{"compound": "(010) monoclinic SrCaZn4P4 surface", "space_group": "C2/m, monoclinic", "system": "4.0 Å thick", "method": "r²SCAN+D3(BJ)-ATM", "surface energy σ [J/m²]": 0.88}
{"compound": "(100) orthorhombic Ga5NP3As surface", "space_group": "Imm2, orthorhombic", "system": "7.5 Å thick", "method": "GGA-PBEsol", "surface energy σ [J/m²]": 0.78}
{"compound": "(10-10) trigonal Ti2NbAl3 surface", "space_group": "P-3m1, trigonal", "system": "7.8 Å thick", "method": "GGA-PBEsol", "surface energy σ [J/m²]": 2.05}
{"compound": "(11-20) trigonal K2PtC2 surface", "space_group": "P-3m1, trigonal", "system": "7.8 Å thick", "method": "PET-MAD-S 1.6 (machine-learned potential)", "surface energy σ [J/m²]": 0.47}
{"compound": "(010) monoclinic Pb3Se2Te surface", "space_group": "C2/c, monoclinic", "system": "13.2 Å thick", "method": "r²SCAN", "surface energy σ [J/m²]": 0.29}
{"compound": "trigonal TiO2 (titania)", "space_group": "P3221, trigonal", "system": "(10-11)-oriented surface, 7.8 Å thick", "experiment": "TiO2 (rutile, P42/mnm): mean surface energy = 2.2 J/m² (surface enthalpy)", "method": "GGA-PBEsol", "surface energy σ [J/m²]": 0.28}
{"compound": "FeCo3", "space_group": "P-6m2", "system": "(11-20) surface, 4.9 Å film", "method": "CHGNet 0.3.0 (machine-learned potential)", "surface energy σ [J/m²]": 1.76}
{"compound": "(110) tetragonal HfTiN2 surface", "space_group": "P4/mmm, tetragonal", "system": "4.3 Å thick", "method": "GGA-PBE", "surface energy σ [J/m²]": 1.42}
{"compound": "(11-20) rhombohedral FePtSi4 surface", "space_group": "R-3m, rhombohedral", "system": "7.6 Å thick", "method": "GGA-PBEsol", "remark": "doubtful", "surface energy σ [J/m²]": 1.66}
{"compound": "(010) rhombohedral In4AlP3Sb2 surface", "space_group": "R3m, rhombohedral", "system": "4.3 Å thick", "method": "GGA-PBE", "remark": "doubtful: it includes the strain energy of another functional's geometry", "surface energy σ [J/m²]": 0.40}
{"compound": "AgAlS2", "space_group": "P3m1", "system": "(11-20) surface, 5.2 Å film", "method": "GGA-PBE", "remark": "doubtful: it includes the strain energy of another functional's geometry", "surface energy σ [J/m²]": 0.54}
{"compound": "(110) gamma-cuprous iodide surface", "space_group": "F-43m, cubic", "system": "19.0 Å thick", "method": "GGA-PBEsol", "surface energy σ [J/m²]": 0.16}
{"compound": "(11-20) delta-tungsten mononitride surface", "space_group": "P-6m2, hexagonal", "system": "5.7 Å thick", "method": "GGA-PBE", "surface energy σ [J/m²]": 1.67}
{"compound": "L11 PtPd", "space_group": "R-3m", "system": "(11-20) surface, 8.2 Å film", "method": "PET-OMAD-S (machine-learned potential)", "surface energy σ [J/m²]": 2.09}
{"compound": "(010) orthorhombic CoNiGeSi surface", "space_group": "Pmn21, orthorhombic", "system": "16.0 Å thick", "method": "GGA-PBEsol", "remark": "doubtful: it includes the strain energy of another functional's geometry", "surface energy σ [J/m²]": 2.41}
{"compound": "cotunnite-type CaH2", "space_group": "Pnma", "system": "(010) surface, 5.3 Å film", "method": "GGA-PBE", "remark": "doubtful: it includes the strain energy of another functional's geometry", "surface energy σ [J/m²]": 0.70}